A surface Al atom (bonded to 2 F and 3 O, and to Si of the adsorbate; 0.7 Å below the adsorbate-free surface's top heavy atom) beside reacted SiH2 (turned into FH2Si (with F from the slab, on Al)) on fluorinated (0001)-oriented α-Al2O3 slab with 15.3 F atoms per nm² in bridging positions (adsorption density 0.73 nm⁻²) was studied in r2SCAN ΔSCF on r2SCAN+rVV10 geometries (remark: its lab check passed, but had no case like this; its calibration, in a metal, may not carry over; other products may be lower), where its core-level Al 2p3/2 binding energy (from the vacuum level of the adsorbate-free surface, calibrated to one measured line) equals 80.96 eV. A surface Al atom (bonded to 6 Ru and Al, and to 2 F of the adsorbate; 0.2 Å above the adsorbate-free surface's top heavy atom) beside reacted WF6 (split into F4W (on Al and Ru) and 2 × F (on Al and Ru)) on clean (110)-oriented RuAl surface (adsorption density 1.00 nm⁻²) was studied in r2SCAN ΔSCF on r2SCAN+rVV10 geometries (remark: its lab check passed, but had no case like this; its calibration, in a metal, may not carry over; other products may be lower), where its core-level Al 2p3/2 binding energy (from the Fermi level, calibrated to one measured line) equals 72.99 eV. A surface Al atom (bonded to 3 N and F; 1.8 Å below the adsorbate-free surface's top heavy atom) beside reacted AlCl3 (split into AlCl2 (on Al and F) and Cl (on Al)) on AlN(0001), with three F for every four top Al atoms (coverage 1.00 per nm²) was studied in PBEsol ΔSCF on r2SCAN+rVV10 geometries (remark: its lab check passed, but had no case like this; the slab has an unscreened polarization field; the slab's own field lowers the top's lines by roughly 0.55 eV against the substrate's; its calibration, in a metal, may not carry over; other products may be lower), where its core-level Al 2p3/2 binding energy (from the vacuum level of the adsorbate-free surface, calibrated to one measured line) equals 80.73 eV. Within r2SCAN ΔSCF on r2SCAN+rVV10 geometries, an Al atom (in CH3Al; bonded to C, and to 3 F of the surface) of reacted AlMe3 (split into CH3Al (on F) and C2H6 (with no bond to the surface)) on fluorinated m-HfO2(-111) slab with 18.3 F atoms per nm² of surface (adsorption density 0.76 nm⁻²) (remark: its lab check passed, but had no case like this; the surface is metastable, as it has a lower form; its calibration, in a metal, may not carry over; other products may be lower) is found to have a core-level Al 2p3/2 binding energy (from the vacuum level of the adsorbate-free surface, calibrated to one measured line) of 82.49 eV.